At the HSE06 on r2SCAN geometries level, the threading screw dislocation (TSD) in InN in P6₃mc (Burgers vector [0001], line along [0001], core structure: double 6 ring, with its middle columns unbonded, dipole array with cores 21 Å apart) (remark: the same calculation in r2SCAN missed its lab check; the cell has little or no gap, so it may not be converged) shows a ΔE_core per unit dislocation length, referenced to the core configuration most stable in r2SCAN of 0.469 eV/Å.
At the dielectric-dependent r2SCAN hybrid on r2SCAN geometries level, the threading screw dislocation (TSD) in GaN in P6₃mc (Burgers vector [0001], line along [0001], core structure: double 6 ring, with bonds between like atoms, dipole array with cores 19 Å apart) (remark: the same calculation in r2SCAN missed its lab check) shows a ΔE_core per unit dislocation length, referenced to the core configuration most stable in r2SCAN of 0.023 eV/Å.
At the HSE06 on r2SCAN geometries level, the interstitial Frank partial in BP in F4̄3m (Burgers vector 1/3⟨111⟩, line along ⟨110⟩, fault plane (111), core structure: 5/7 ring, with every atom fourfold, dipole array with cores 16 Å apart) (remark: the same calculation in r2SCAN missed its lab check; the cell has little or no gap, so it may not be converged; an electronic state is unsure) shows an E_core − E_core(lowest structure in r2SCAN), B/P core average of 0.034 eV/Å.